First-principles data

compound	symmetry	theory	remark	result
O₄SrTb₂	Pnma	HSE06	4f levels left out	calculated least direct gap 5.16 eV
C₁₃H₁₀N₂O₆S	P1̄	r2SCAN+rVV10	-	calculated least direct gap 2.04 eV
C16H18ClNO3	P-1	HSE06	-	calculated least direct gap 2.20 eV; calculated band gap with spin-orbit coupling 1.90 eV
In₂S₅Sn₂	C2/m	HSE06	-	calculated least direct gap 0.95 eV; calculated band gap with spin-orbit coupling 0.85 eV; calculated least direct gap with spin-orbit coupling 0.95 eV
CdGe₂O₇Ra₂	P4̄2₁m	r2SCAN	-	calculated least direct gap 3.41 eV; calculated band gap with spin-orbit coupling 3.22 eV
Ca₂F₈GaIn	P2/m	HSE06	-	calculated least direct gap 3.77 eV; calculated band gap with spin-orbit coupling 3.38 eV
C₆H₆AgBF₄N₄	Pc	r2SCAN+rVV10	-	calculated least direct gap 3.65 eV
magnesium dinitrate (Mg(NO₃)₂)	P3̄m1	HSE06	-	calculated least direct gap 3.89 eV; calculated band gap with spin-orbit coupling 3.89 eV